DFT results

With PBEsol, we obtain for vanadium ruthenium germanide (V2Ru3Ge2) [#160] a formation energy of -0.4 eV/atom.

With r2SCAN, we obtain for Hf3TaSiC [#39] a formation energy of -0.5 eV/atom.

Calculations on CoPd2PtSe6 [R-3] with r2SCAN yield a formation energy of -0.3 eV/atom.

With r2SCAN, we obtain for the Mg-Y-Cu compound Mg11YCu [#12] a formation energy of 0.0 eV/atom.

Calculations on the Ni-Cu-Al compound Ni5CuAl4 [#123] with LDA (remark: doubtful: it includes the strain energy of another functional's geometry) yield a formation energy of -0.6 eV/atom.

With r2SCAN, we obtain for ordered In0.7Ga0.1Al0.2P0.6As0.4 [#5] a formation energy of -0.4 eV/atom.

With MACE-MPA-0 (machine-learned potential), we obtain for ordered Hf0.5Ti1.5CN [#160] a formation energy of -1.4 eV/atom.

Calculations on the Co-Au-Sn compound Co3AuSn2 [#164] with PBEsol yield a formation energy of 0.0 eV/atom.

With r2SCAN+rVV10, we obtain for a free-standing 2D crystal of ordered MgBr0.5I1.5 [#6] (1L) a formation energy of -1.5 eV/atom.

With r2SCAN+D3(BJ)-ATM, we obtain for copper(II) tantalate (CuTa2O6) [#2] (remark: not the ground state) a formation energy of -2.5 eV/atom.

With r2SCAN+SOC, we obtain for the Ta-Pt compound Ta5Pt [#65] (remark: doubtful: it includes the strain energy of another functional's geometry) a formation energy of -0.3 eV/atom.

Calculations on lead cadmium tin sulfide (Pb3CdSnS5) [#160] with MACE-MPA-0 (machine-learned potential) yield a formation energy of -0.5 eV/atom.

With r2SCAN, we obtain for vanadium indium oxide (VInO3) [#161] a formation energy of -2.2 eV/atom.

Calculations on potassium zinc phosphide (KZnP) [#194] with GAM (remark: doubtful: it includes the strain energy of another functional's geometry) yield a formation energy of -0.3 eV/atom.

Calculations on Ta2CSeTe [P3m1] with r2SCAN+D3(BJ) yield a formation energy of -0.7 eV/atom.

With r2SCAN+SOC, we obtain for imiterite (Ag2HgS2) [#14] (remark: doubtful: it includes the strain energy of another functional's geometry) a formation energy of -0.2 eV/atom.

Calculations on Ta3Ir5 [Pbam] with PBEsol yield a formation energy of -0.6 eV/atom.

Calculations on titanium molybdenum carbide (Ti3MoC4) [#139] with PET-OMat-S (machine-learned potential) yield a formation energy of -0.7 eV/atom.

With PBEsol, we obtain for lanthanum zinc germanide (La2Zn6Ge3) [#189] a formation energy of -0.5 eV/atom.

With PET-MAD-S 1.6 (machine-learned potential), we obtain for the Au-Li-Pd compound Au4LiPd2 [#71] a formation energy of -0.2 eV/atom.

Calculations on Ti4NO [#109] with SevenNet-0 (machine-learned potential) yield a formation energy of -1.5 eV/atom.

Calculations on cesium lead zinc sulfide (Cs2PbZn2S4) [#12] with PBEsol yield a formation energy of -0.9 eV/atom.

Calculations on Mg3La2YAg3 [Amm2] with r2SCAN yield a formation energy of -0.3 eV/atom.

Calculations on the Pt-Ni-Cu compound Pt12Ni3Cu [#123] with OFR2 (remark: doubtful: it includes the strain energy of another functional's geometry) yield a formation energy of -0.1 eV/atom.